When Cs2Al2Sb2O7 in P-3m1 is calculated with diffusion Monte Carlo on cohesion (with LDA's fixed nodes, against r2SCAN), the ΔE_coh (DMC − DFT) is 0.00 eV/atom. We ran diffusion Monte Carlo on cohesion (with LDA's fixed nodes, against r2SCAN+rVV10) on sulphur in R-3 and found that its ΔE_coh (DMC − DFT) is -0.22 eV/atom. We ran diffusion Monte Carlo on cohesion (with LDA's fixed nodes, against r2SCAN) on Sr3Al3N5 in P-1 and found that its ΔE_coh (DMC − DFT) is -0.06 eV/atom. We ran diffusion Monte Carlo on cohesion (with LDA's fixed nodes, against r2SCAN+rVV10) on anti-Ruddlesden–Popper Ba4As2O in I4/mmm and found that its ΔE_coh (DMC − DFT) is -0.34 eV/atom. We ran diffusion Monte Carlo on cohesion (with LDA's fixed nodes, against r2SCAN) on RbBS3 in P21/c and found that its ΔE_coh (DMC − DFT) is -0.01 eV/atom. We ran diffusion Monte Carlo on cohesion (with LDA's fixed nodes, against r2SCAN) on Cs3Ca2Cl7 in I4/mmm and found that its ΔE_coh (DMC − DFT) is 0.07 eV/atom.